Calculated properties

Crystal & System & Functional & Remark & Result \\
\hline
reaction H$_{2}$O$_{2}$ + Si(OH)$_{3}$(Ge(SiH$_{3}$)$_{3}$) → H$_{2}$O + Si(OH)$_{3}$(OGe(SiH$_{3}$)$_{3}$) in aqueous solution & non-ionized species at 1 mol·L⁻¹ in pure water, solvent not modeled explicitly & ωB97M-V/SMD//B3LYP-D4 & checked against only a few measurements & Gibbs energy of reaction at 25 °C -440.0 kJ/mol; electronic energy of reaction -458.5 kJ/mol \\
the aqueous reaction CH3C(O)OOH + H16GeOSi9 (SMILES O[Si]12[SiH2][SiH]3[SiH2][SiH]([SiH2][SiH]([SiH2]3)[GeH2]1)[SiH2]2) → CH3COOH + H16GeO2Si9 (SMILES O[Si]12[O][GeH2][SiH]3[SiH2][SiH]([SiH2][SiH]([SiH2]3)[SiH2]1)[SiH2]2) & undissociated molecules at 1 mol/L in pure water, no explicit solvent & ωB97M-V/SMD//B3LYP-D4 & checked against only a few measurements & Gibbs energy of reaction at 25 °C -429.4 kJ/mol; electronic energy of reaction -436.4 kJ/mol \\
aq. reaction producing GeH$_{4}$ + GeF$_{3}$(OH) from HF + GeF$_{2}$(OH)(GeH$_{3}$) & non-ionized species at 1 mol·L⁻¹ in pure water, solvent not modeled explicitly & r2SCAN-D4/SMD//B3LYP-D4 & checked against only a few measurements; the continuum hydrates HF too weakly & Gibbs energy of reaction at 25 °C 3.8 kJ/mol \\
aq. reaction producing CH$_{3}$OH + SiF$_{4}$ from HF + SiF$_{3}$(CH$_{2}$OH) & non-ionized species at 1 mol·L⁻¹ in pure water, solvent not modeled explicitly & ωB97M-V/C-PCM//B3LYP-D4 & checked against only a few measurements & Gibbs energy of reaction at 25 °C -125.8 kJ/mol \\